Computed values

Task: estimate the r²SCAN with a full core hole result for an O atom (neighbours Ga at 1.88 Å (which has 3 O), In at 2.07 Å (5 O), In at 2.10 Å (6 O); 2.94 Å from the defect) at an O vacancy (charge 0; the missing O was bonded to 2 In, 1 Ga and 1 Zn; nearest metals Ga at 1.4 Å, In at 2.0 Å, In at 2.2 Å, Zn at 2.6 Å and Ga at 3.2 Å) in amorphous indium gallium zinc oxide with an atomic ratio of In:Ga:Zn = 3:1:1 (remark: such values missed their lab check; a learned potential made the glass; it may ionize in a larger cell).
Answer: ΔE_onset (O K-edge XAS, relative to the same atom without the defect) -0.69 eV and shift in the center of gravity of the O K-edge absorption relative to the same atom without the defect 0.16 eV

Q: What does LAK with a full core hole on r²SCAN geometries give for an O atom (neighbours Ga at 1.82 Å (which has 4 O), Ga at 1.83 Å (4 O), Zn at 2.02 Å (4 O); 2.28 Å from the defect) at an O vacancy (charge +2; the missing O was bonded to 3 Ga; nearest metals Ga at 2.3 Å, Ga at 2.4 Å, Ga at 2.7 Å, Zn at 2.9 Å and Ga at 3.1 Å) in amorphous Ga-Zn-O with Ga:Zn = 2:1 (remark: such values missed their lab check; a learned potential made the glass; includes a lasting rearrangement of the glass)?
A: The ΔE_onset (O K-edge XAS, relative to the same atom without the defect) is -0.02 eV and the shift in the center of gravity of the O K-edge absorption relative to the same atom without the defect is -0.42 eV.

Task: estimate the r²SCAN with half a core hole result for an O atom (of a hydroxyl; neighbours Ga at 1.87 Å (which has 4 O), Zn at 2.08 Å (4 O), Zn at 2.20 Å (4 O); H at 0.974 Å; 0.97 Å from the defect) at interstitial H (charge +1; as a hydroxyl; nearest metals Zn at 2.5 Å, Ga at 2.5 Å, Zn at 2.6 Å, Zn at 2.9 Å and Zn at 3.1 Å) in amorphous Ga-Zn-O with Ga:Zn = 1:2 (remark: such values missed their lab check; a learned potential made the glass).
Answer: ΔE_onset (O K-edge XAS, relative to the same atom without the defect) 2.35 eV and shift in the center of gravity of the O K-edge absorption relative to the same atom without the defect 1.44 eV

Task: estimate the LAK with a full core hole on r²SCAN geometries result for an O atom (neighbours In at 2.06 Å (which has 5 O), In at 2.07 Å (5 O), In at 2.08 Å (6 O); 2.41 Å from the defect) at an O vacancy (charge +2; the missing O was bonded to 4 In; nearest metals In at 2.4 Å, In at 2.4 Å, In at 2.6 Å, In at 2.7 Å and Ga at 3.3 Å) in amorphous indium gallium zinc oxide with an atomic ratio of In:Ga:Zn = 3:2:1 (remark: such values missed their lab check; a learned potential made the glass; includes a lasting rearrangement of the glass).
Answer: ΔE_onset (O K-edge XAS, relative to the same atom without the defect) -0.35 eV and shift in the center of gravity of the O K-edge absorption relative to the same atom without the defect -0.09 eV

Task: estimate the LAK with a full core hole on r²SCAN geometries result for a hydroxyl's O at interstitial H (charge +1) in amorphous In-Ga oxide (In:Ga = 1:5) (remark: such values missed their lab check; a learned potential made the glass; some sites include a lasting rearrangement of the glass).
Answer: ΔE_onset (O K-edge XAS, same atom with defect minus without, max over 32 sites) 2.76 eV, SD (1σ) of the shift in O K-edge XANES onset energy over 32 sites 0.49 eV, ΔE_onset(O K-edge), defect minus pristine at the same atom, mean of 14 sites bonded to 2 Ga 1.85 eV, chemical shift of the O K-edge NEXAFS onset from the same atom's defect-free value, mean across the 5 sites with 2 In and 1 Ga in the first coordination shell 2.10 eV, chemical shift of the O K-edge NEXAFS onset from the same atom's defect-free value, mean across the 9 sites with 1 In and 1 Ga in the first coordination shell 1.50 eV and chemical shift of the O K-edge NEXAFS onset from the same atom's defect-free value, mean across the 4 sites with 1 In and 2 Ga in the first coordination shell 1.87 eV

Q: What does LAK with a full core hole on r²SCAN geometries give for a hydroxyl's O at interstitial H (charge +1) in a-InGaZnO4 obtained at a quenching rate of 3 K ps⁻¹ (remark: such values missed their lab check; a learned potential made the glass; some sites include a lasting rearrangement of the glass)?
A: The ΔE_onset(O K-edge), defect minus pristine at the same atom, mean of 3 sites bonded to 2 In is 1.98 eV, the chemical shift of the O K-edge NEXAFS onset from the same atom's defect-free value, mean across the 5 sites with 2 In and 1 Zn in the first coordination shell is 2.01 eV, the chemical shift of the O K-edge NEXAFS onset from the same atom's defect-free value, mean across the 4 sites with 1 In and 1 Ga in the first coordination shell is 2.09 eV, the mean change in the O K-edge absorption threshold of each atom on introducing the defect, over the 3 O atoms bonded to 1 In, 1 Ga and 1 Zn is 1.48 eV, the chemical shift of the O K-edge NEXAFS onset from the same atom's defect-free value, mean across the 3 sites with 1 In and 1 Zn in the first coordination shell is 1.60 eV and the chemical shift of the O K-edge NEXAFS onset from the same atom's defect-free value, mean across the 4 sites with 1 In and 2 Zn in the first coordination shell is 1.87 eV.

Task: estimate the r²SCAN with half a core hole result for an O atom (neighbours Zn at 2.05 Å (which has 5 O), In at 2.07 Å (5 O), In at 2.20 Å (5 O), In at 2.38 Å (6 O); 3.78 Å from the defect) at an O vacancy (charge 0; the missing O was bonded to 3 In and 1 Zn; nearest metals Zn at 1.8 Å, In at 1.8 Å, In at 2.5 Å, In at 2.7 Å and Zn at 3.8 Å) in amorphous In-Zn-O with In:Zn = 2:1 (remark: such values missed their lab check; a learned potential made the glass).
Answer: ΔE_onset (O K-edge XAS, relative to the same atom without the defect) -0.50 eV and shift in the center of gravity of the O K-edge absorption relative to the same atom without the defect -0.24 eV

Q: What does r²SCAN with a full core hole give for an O atom (of a hydroxyl; neighbours Zn at 2.07 Å (which has 5 O), Zn at 2.13 Å (4 O), In at 2.36 Å (6 O); H at 0.968 Å; 0.97 Å from the defect) at interstitial H (charge +1; as a hydroxyl; nearest metals Zn at 2.5 Å, Zn at 2.5 Å, Zn at 2.7 Å, Zn at 2.7 Å and In at 2.8 Å) in amorphous In-Zn-O with In:Zn = 1:2 (remark: such values missed their lab check; a learned potential made the glass)?
A: The ΔE_onset (O K-edge XAS, relative to the same atom without the defect) is 1.70 eV and the shift in the center of gravity of the O K-edge absorption relative to the same atom without the defect is 1.03 eV.

Task: estimate the r²SCAN with half a core hole result for an O atom (neighbours Zn at 1.92 Å (which has 4 O), Zn at 2.04 Å (4 O), Ga at 2.08 Å (4 O), In at 2.12 Å (5 O); 2.49 Å from the defect) at an O vacancy (charge 0; the missing O was bonded to 2 Ga and 2 Zn; nearest metals Ga at 1.5 Å, Ga at 1.6 Å, Zn at 2.5 Å, Zn at 2.8 Å and Zn at 3.3 Å) in amorphous indium gallium zinc oxide with an atomic ratio of In:Ga:Zn = 1:1:4 (remark: such values missed their lab check; a learned potential made the glass; includes a lasting rearrangement of the glass).
Answer: ΔE_onset (O K-edge XAS, relative to the same atom without the defect) -0.22 eV and shift in the center of gravity of the O K-edge absorption relative to the same atom without the defect -0.14 eV

Q: What does r²SCAN with a full core hole give for an O atom (neighbours Ga at 1.84 Å (which has 4 O), Ga at 1.86 Å (4 O), Zn at 2.01 Å (4 O); 2.18 Å from the defect) at an O vacancy (charge +2; the missing O was bonded to 2 Ga and 1 Zn; nearest metals Ga at 2.0 Å, Ga at 2.3 Å, Ga at 2.6 Å, Zn at 2.7 Å and In at 3.4 Å) in amorphous In-Ga-Zn oxide (In:Ga:Zn = 1:4:1) (remark: such values missed their lab check; a learned potential made the glass; includes a lasting rearrangement of the glass)?
A: The ΔE_onset (O K-edge XAS, relative to the same atom without the defect) is -0.30 eV and the shift in the center of gravity of the O K-edge absorption relative to the same atom without the defect is -0.26 eV.

Q: What does LAK with a full core hole on r²SCAN geometries give for an O atom (neighbours Ga at 1.90 Å (which has 4 O), Zn at 1.99 Å (4 O), Zn at 2.15 Å (5 O), Zn at 2.21 Å (4 O); 2.55 Å from the defect) at an O vacancy (charge 0; the missing O was bonded to 2 Ga and 1 Zn; nearest metals Zn at 1.5 Å, Ga at 1.6 Å, Ga at 2.5 Å, Zn at 3.0 Å and Ga at 3.3 Å) in amorphous Ga-Zn oxide (Ga:Zn = 1:1) (remark: such values missed their lab check; a learned potential made the glass)?
A: The ΔE_onset (O K-edge XAS, relative to the same atom without the defect) is -0.11 eV and the shift in the center of gravity of the O K-edge absorption relative to the same atom without the defect is -0.46 eV.

Q: What does r²SCAN with half a core hole give for an O atom (neighbours In at 2.07 Å (which has 5 O), In at 2.18 Å (6 O), In at 2.18 Å (6 O); 1.93 Å from the defect) at an O vacancy (charge +2; the missing O was bonded to 4 In; nearest metals In at 2.1 Å, In at 2.2 Å, In at 2.5 Å, In at 2.7 Å and In at 3.0 Å) in amorphous indium gallium zinc oxide with an atomic ratio of In:Ga:Zn = 10:1:1 (remark: such values missed their lab check; a learned potential made the glass; includes a lasting rearrangement of the glass)?
A: The ΔE_onset (O K-edge XAS, relative to the same atom without the defect) is -0.46 eV and the shift in the center of gravity of the O K-edge absorption relative to the same atom without the defect is -0.04 eV.

Q: What does r²SCAN with half a core hole give for an O atom (of a hydroxyl; neighbours In at 2.14 Å (which has 5 O), In at 2.27 Å (6 O), In at 2.42 Å (6 O); H at 1.015 Å; 1.02 Å from the defect) at interstitial H (charge +1; as a hydroxyl; nearest metals In at 2.5 Å, In at 2.6 Å, In at 2.7 Å, In at 2.8 Å and In at 2.9 Å) in amorphous In2O3 (remark: such values missed their lab check; a learned potential made the glass)?
A: The ΔE_onset (O K-edge XAS, relative to the same atom without the defect) is 1.81 eV and the shift in the center of gravity of the O K-edge absorption relative to the same atom without the defect is 1.68 eV.

Q: What does r²SCAN with a full core hole give for an O atom (neighbours Zn at 1.94 Å (which has 4 O), Zn at 1.95 Å (4 O), Zn at 2.02 Å (4 O), In at 2.23 Å (6 O); 3.99 Å from the defect) at an O vacancy (charge 0; the missing O was bonded to 2 In and 2 Zn; nearest metals In at 1.2 Å, Zn at 2.0 Å, In at 2.5 Å, Zn at 2.7 Å and Zn at 3.6 Å) in amorphous In-Zn-O with In:Zn = 1:5 (remark: such values missed their lab check; a learned potential made the glass)?
A: The ΔE_onset (O K-edge XAS, relative to the same atom without the defect) is -0.06 eV and the shift in the center of gravity of the O K-edge absorption relative to the same atom without the defect is 0.24 eV.

Q: What does r²SCAN with half a core hole give for an O atom (of a hydroxyl; neighbours Zn at 2.09 Å (which has 4 O), In at 2.16 Å (6 O), In at 2.32 Å (5 O); H at 0.995 Å; 1.0 Å from the defect) at interstitial H (charge +1; as a hydroxyl; nearest metals Zn at 2.5 Å, Zn at 2.5 Å, In at 2.7 Å, In at 2.7 Å and In at 2.7 Å) in amorphous indium gallium zinc oxide with an atomic ratio of In:Ga:Zn = 1:1:2 (remark: such values missed their lab check; a learned potential made the glass; includes a lasting rearrangement of the glass)?
A: The ΔE_onset (O K-edge XAS, relative to the same atom without the defect) is 1.68 eV and the shift in the center of gravity of the O K-edge absorption relative to the same atom without the defect is 1.29 eV.

Q: What does LAK with a full core hole on r²SCAN geometries give for an O atom (of a hydroxyl; neighbours In at 2.08 Å (which has 6 O), In at 2.13 Å (6 O), Zn at 2.15 Å (5 O); H at 1.005 Å; 1.01 Å from the defect) at interstitial H (charge +1; as a hydroxyl; nearest metals In at 2.5 Å, Ga at 2.5 Å, In at 2.6 Å, In at 2.7 Å and Zn at 2.8 Å) in amorphous indium gallium zinc oxide with an atomic ratio of In:Ga:Zn = 3:1:2 (remark: such values missed their lab check; a learned potential made the glass)?
A: The ΔE_onset (O K-edge XAS, relative to the same atom without the defect) is 2.21 eV and the shift in the center of gravity of the O K-edge absorption relative to the same atom without the defect is 1.20 eV.